Calculated properties

Formula & Case & Functional & Remark & Si-C Wiberg bond order (bond to the leaving group) & Intrinsic atomic orbital charge on the central Si [e] & Intrinsic atomic orbital charge on the leaving C [e] \\
\hline
second transition state in the aqueous oxidation of the Si-C bond of Si(OSiH3)2(OH)-CH3 (a cluster model of a low-k organosilicate) by H2O2 with F⁻ & 3 further explicit waters, etchant at 1 mol/L, its parts already together, multistep oxidation; at this point: C-O forms, Si-C breaks, O-O breaks and H transfer & ωB97M-V/SMD//B3LYP-D4 & probably too high, as this functional overestimates saddles with a long O-O bond & 0.56 & 1.79 & -0.78 \\